| compound | symmetry | method | formation energy per atom [eV atom⁻¹] |
|---|---|---|---|
| Ru4PtNi | Cmmm | DFT-PBEsol | 0.0 |